formula & space group & theory & formation energy from the elements [eV atom⁻¹] & experiment \\
\hline
YGeS & P4/nmm & r2SCAN+rVV10 & -1.6 & - \\
BiNaTe2 & R-3m & r2SCAN+rVV10 & -0.6 & - \\
Pt2Ta & Cmcm & r2SCAN & -0.8 & - \\
Li2Si3B2O10 & Fdd2 & r2SCAN & -2.8 & - \\
AgK3Br4 & Pm-3m & optB86b-vdW & -1.4 & - \\
Ge2Sb2Se5 & P-3m1 & optB86b-vdW & -0.3 & - \\
Be2GeO4 & P-1 & HSE06 & -2.3 & - \\
BaGe5 & Imma & r2SCAN & -0.2 & - \\
VOBr2 & Immm & r2SCAN+rVV10 & -1.6 & - \\
Na2S2O5 & P21/m & r2SCAN & -1.6 & Na2S2O5 (P21/c): formation enthalpy = -1460.7 kJ/mol (298 K) \\
Ta4In7F24 & P-1 & r2SCAN+rVV10 & -2.8 & - \\
CsCl-type PdLu & Pm-3m & r2SCAN & -0.9 & - \\
Mo3Al4Zn4O16 & P6_3mc & r2SCANh & -2.4 & - \\
ThNaH4 & P4/mmm & r2SCAN & -0.4 & - \\
PdHfSb & Pnma & r2SCAN & -0.6 & - \\
Cu3Ti4 & P6/mmm & r2SCAN & -0.1 & - \\